Computed values

- orthorhombic LaGaO$_{3}$ [Pnma]: r²SCAN shifted to the HSE06 gap long-wavelength index of refraction 2.06, high-frequency dielectric constant ε$_{∞}$ 4.26, refractive index at 589 nm 2.10, zero-frequency electronic birefringence Δn(0) 0.029, optical birefringence at 589 nm 0.031, Abbe's number 43
- Na2U2O7 [C2/m]: r²SCAN shifted to the HSE06 gap long-wavelength index of refraction 1.96, high-frequency dielectric constant ε$_{∞}$ 3.82, refractive index at 589 nm 2.01, zero-frequency electronic birefringence Δn(0) 0.067, optical birefringence at 589 nm 0.044, Abbe's number 23
- PbBi$_{4}$S$_{7}$ [Cm]: r²SCAN shifted to the HSE06 gap+SOC long-wavelength index of refraction 3.82, high-frequency dielectric constant ε$_{∞}$ 14.6, refractive index at 589 nm 4.59, zero-frequency electronic birefringence Δn(0) 0.527, optical birefringence at 589 nm 0.783, energy at which direct absorption first reaches 1 per micrometre 1.02 eV
- KTlCl$_{4}$ [I4$_{1}$/a]: r²SCAN+rVV10 shifted to the HSE06 gap long-wavelength index of refraction 1.79, high-frequency dielectric constant ε$_{∞}$ 3.21, refractive index at 589 nm 1.85, zero-frequency electronic birefringence Δn(0) 0.034, optical birefringence at 589 nm 0.039, Abbe's number 19
- C$_{3}$BiH$_{9}$ [P$\bar{1}$]: r²SCAN+rVV10 shifted to the HSE06 gap long-wavelength index of refraction 1.83, high-frequency dielectric constant ε$_{∞}$ 3.37, refractive index at 589 nm 1.89, zero-frequency electronic birefringence Δn(0) 0.056, optical birefringence at 589 nm 0.070, Abbe's number 21
- SrFePuN$_{3}$ [P2$_{1}$/m]: r²SCAN shifted to the HSE06 gap long-wavelength index of refraction 2.88, high-frequency dielectric constant ε$_{∞}$ 8.29, refractive index at 589 nm 3.81, zero-frequency electronic birefringence Δn(0) 0.883, optical birefringence at 589 nm 2.130, energy at which direct absorption first reaches 1 per micrometre 2.05 eV
- Ba$_{2}$Ag$_{8}$S$_{7}$ [Pmn2$_{1}$]: r²SCAN shifted to the HSE06 gap long-wavelength index of refraction 2.63, high-frequency dielectric constant ε$_{∞}$ 6.91, refractive index at 589 nm 3.00, zero-frequency electronic birefringence Δn(0) 0.095, optical birefringence at 589 nm 0.220, energy at which direct absorption first reaches 1 per micrometre 2.15 eV
- ordered Sr$_{1.5}$Ca$_{0.5}$Ge [Ibam]: r²SCAN shifted to the HSE06 gap long-wavelength index of refraction 3.56, high-frequency dielectric constant ε$_{∞}$ 12.7, refractive index at 589 nm 4.06, zero-frequency electronic birefringence Δn(0) 0.230, optical birefringence at 589 nm 0.951, energy at which direct absorption first reaches 1 per micrometre 0.99 eV
- Sr$_{6}$Au(CN$_{2}$)$_{2}$N$_{3}$ [P2$_{1}$2$_{1}$2]: r²SCAN shifted to the HSE06 gap long-wavelength index of refraction 2.22, high-frequency dielectric constant ε$_{∞}$ 4.95, refractive index at 589 nm 2.44, zero-frequency electronic birefringence Δn(0) 0.309, optical birefringence at 589 nm 0.520, energy at which direct absorption first reaches 1 per micrometre 2.49 eV
- KCeSiSe4 [P21]: r²SCAN+rVV10 shifted to the HSE06 gap long-wavelength index of refraction 2.15, high-frequency dielectric constant ε$_{∞}$ 4.61, refractive index at 589 nm 2.21, zero-frequency electronic birefringence Δn(0) 0.085, optical birefringence at 589 nm 0.102, Abbe's number 23
- C$_{7}$H$_{3}$ClN$_{4}$ [P2$_{1}$/c]: r²SCAN+rVV10 shifted to the HSE06 gap long-wavelength index of refraction 1.95, high-frequency dielectric constant ε$_{∞}$ 3.78, refractive index at 589 nm 2.11, zero-frequency electronic birefringence Δn(0) 0.484, optical birefringence at 589 nm 0.732, energy at which direct absorption first reaches 1 per micrometre 2.73 eV
- Sr$_{2}$Ge$_{3}$O$_{8}$ [P2$_{1}$/c]: r²SCAN shifted to the HSE06 gap long-wavelength index of refraction 1.70, high-frequency dielectric constant ε$_{∞}$ 2.87, refractive index at 589 nm 1.72, zero-frequency electronic birefringence Δn(0) 0.064, optical birefringence at 589 nm 0.066, Abbe's number 49